DFT results

compound & symmetry & system & theory & remark & E_f [eV/atom] & lab value \\
\hline
tetragonal Li2MgSnS4 & I-4, no. 82 & - & AM05 & doubtful: it includes the strain energy of another functional's geometry & -0.99 & - \\
cubic PdSe2 & Pa-3, no. 205 & - & rVV10 & - & -0.24 & - \\
Ba2FePbC6 & P4/mmm & - & PBEsol & - & 1.94 & - \\
cubic MnRuRhGe & F-43m, no. 216 & - & PBEsol & - & -0.32 & - \\
rhombohedral Ti3Nb3Au2 & R32, no. 155 & - & PBEsol & - & -0.31 & - \\
LaSb & P4/mmm & - & r2SCAN & - & -1.22 & LaSb (NaCl type, Fm-3m): formation enthalpy = -70.8 kcal/mol, or -1.54 eV/atom \\
Y2O3 & R-3c & - & TPSS & doubtful: it includes the strain energy of another functional's geometry & -3.63 & Y2O3 (C): formation enthalpy = -1905.3 kJ/mol, or -3.9494 eV/atom (298 K) \\
orthorhombic GaS & Pnnm, no. 58 & P21/c before relaxation & PBEsol & - & -0.60 & GaS (P63/mmc): formation enthalpy = -209.2 kJ/mol (298 K) \\